First-principles data

Q: What does RPBE on rescaled rev-vdW-DF2 geometries give for outward diffusion of S at the Si-terminated CoSi2(111) surface (2.0 S atoms/nm², from its most stable site up to 2.58 Å deep to that on the surface) (remark: not checked against measurements; the thin clean slab is slightly more stable with its upper planes slid; metastable, as a structure with a displaced host atom lies over 1 eV lower; a lower route may have been missed; the saddle leads to a state with a displaced host atom; not the effective barrier, as the route passes a lower minimum that would trap the atom)?
A: The transition-state energy relative to the initial state, excluding zero-point energy is 0.09 eV.

Task: estimate the DFT-r2SCAN result for wurtzite ZnO with Ge on 4.17% of the cation sites and compensating vacancies on 4.17% of the cation sites (stress-free, one quasi-random Zn44Ge2O48 cell, lowest unconstrained path found for polarization reversal in 48 formula units) (remark: not checked against measurements).
Answer: ferroelectric switching barrier 37.1 meV per formula unit

Q: What does DFT-r2SCAN give for the vacancy–N complex (V_Al–N_i) in Al3Zr (I4/mmm) (vacancy on the 4d Al site, in a hole beside the vacant site, D023 structure)?
A: The relaxation volume in a 200-site supercell is 5.2 Å³, the separation between the defect atom and its nearest Al neighbour is 1.95 angstrom, the distance from the N defect atom to the center of the vacant site is 2.28 angstrom and the Bader charge on the N point-defect atom is -2.42 e.

Task: estimate the rev-vdW-DF2 result for BH3* → BH2* + H* on Mo(110) precovered with 4.5 N(CH3)2/nm² (surface cell area 1.12 nm²) (remark: this method missed its lab check on clean surfaces' barriers; the layer rearranges into a higher form than its reference, and a lower one may exist; any barrier to entering the layer is left out).
Answer: apparent activation energy relative to the gas-phase reactant -2.14 eV

Q: What does ωB97M-V/C-PCM//B3LYP-D4 give for the aqueous cleavage of the Si-Si bond of SiH(OH)-SiH2 in the ring SiH(OH)(SiH2)5 (a cluster model of amorphous silicon) by water (direct reaction in pure water with 3 more waters included explicitly, no intermediate adduct) (remark: this method missed its lab check)?
A: The Gibbs free energy of association of the separated reactants into the reactant complex at 25 °C is 17.9 kJ mol⁻¹, the free energy of the first transition state (Si–O bond formation, Si–Si bond breaking and hydrogen transfer) with respect to the isolated reactants at 25 °C is 101.7 kJ mol⁻¹, the ΔG of the intermediate vs. separated reactants (bond broken, new group bound to the center, 25 °C) is 90.0 kJ mol⁻¹, the relative Gibbs energy of TS2 (2 H transfers, 25 °C, separated reactants = 0) is 89.8 kJ mol⁻¹ and the relative Gibbs energy of the post-reaction complex (25 °C, separated reactants as zero) is -74.0 kJ mol⁻¹.

Task: estimate the DFT-r2SCAN result for Si on Hf's site next to Ta on Hf's site in HfZrO4 (Pc) (polar orthorhombic phase, Hf and Zr in alternate (001) planes, charge +1, C1 symmetry, local vibrational mode: the highest of 3, mainly a stretch of O-Si).
Answer: normalized kinetic energy distribution (KED) weight in the mode for a neighboring O atom 1.64 Å away from the defect's Si 0.51, proportion of the vibrational mode's kinetic energy localised on the silicon of the defect 0.34, normalized kinetic energy distribution (KED) weight in the mode for a neighboring O atom 1.67 Å away from the defect's Si 0.04 and normalized kinetic energy distribution (KED) weight in the mode for a neighboring O atom 1.69 Å away from the defect's Si 0.03

Task: estimate the r2SCAN+rVV10 result for ZrO2 in the tetragonal P42/nmc phase with 6.25% scandium and 3.12% tungsten substitution on the cation sublattice (fully relaxed, single Zr29Sc2WO64 SQS).
Answer: effective coordination of Sc atoms 6.4, d_mean(Sc), bond length 2.162 angstrom, effective coordination of Zr atoms 6.7, d_mean(Zr), bond length 2.154 angstrom, effective coordination of W atoms 4.1 and d_mean(W), bond length 1.828 angstrom

Q: What does PBEsol + Kubo-Greenwood give for amorphous Ta54Ti36N10 (melt-quenched, atoms at rest) (remark: the same calculation in r2SCAN missed its lab check on glasses; a learned potential made the glass)?
A: The resistivity at 0 K is 139 μΩ·cm.

Task: estimate the DFT-r2SCAN result for a Zn atom (bonded to 5 O; 3.46 Å from the defect) at an O vacancy (charge 0; the missing O was bonded to 2 Ga and 1 Zn; nearest metals Ga at 1.5 Å, Ga at 1.5 Å, Zn at 2.0 Å, Ga at 2.9 Å and Zn at 3.5 Å) in amorphous InGaZnO_x (In/Ga/Zn molar ratio 1/3/2) (remark: not checked against measurements; a learned potential made the glass; with the core hole its sign may differ).
Answer: Zn 1s BE shift (initial state only) vs. mean Zn BE of the defect-free film 0.12 eV and initial-state ΔBE(Zn 1s) vs. the same atom without the defect -0.03 eV

Q: What does DFT-r2SCAN give for Zr at the Ir(111)/TaN(0001) coincidence interface with Ta-terminated WC-type TaN (A = 1.02 nm² per solute, coincidence lattice of 16:13 surface meshes, azimuthal rotation 13.9°, TaN strained by 2.7% and 2.7%) (remark: this method missed its lab check; an idealized interface, with no sites tried inside the TaN; the host has moments that may be an artifact; the conductor would break within itself first)?
A: The solute-induced change in the work of separation per solute atom in the Rice-Wang model, solute on the Ir side after fracture (negative = embrittling) is -0.65 eV and the change in work of separation per unit area (solute on the Ir fracture surface) is -0.10 J/m2.

Q: What does r2SCAN+rVV10 give for a single Ru adatom at an A step (with a square microfacet) of Au(111) (remark: this method missed its lab check on barriers; the adatom is metastable, as it's lower once it enters or rearranges the surface)?
A: The activation energy for adatom hopping on the upper terrace is 0.176 eV, the Ed for hopping along the lower side of the step edge is 0.643 eV, the hopping barrier for interlayer transport down the step, measured from the upper-edge site is 0.586 eV, the excess energy of the hop-down transition state over the terrace-hop transition state is 0.365 eV, the step-descent barrier by exchange, from the upper step edge is 0.011 eV and the ESB for descent by exchange (descent transition state relative to terrace transition state) is -0.210 eV.

Task: estimate the optB86b-vdW on r2SCAN geometries result for Bi migration by the vacancy mechanism in Zr (P63/mmc) (on Zr's site, paired with a vacancy of Zr) (remark: not checked against measurements).
Answer: migration energy in the (001) plane 0.72 eV, upper bound on the migration barrier for three-dimensional diffusion 0.88 eV, maximum saddle-point energy of the dopant-moving jumps, with the lowest dopant–vacancy pair as zero 0.72 eV and solute–vacancy binding energy (positive = attractive) 0.26 eV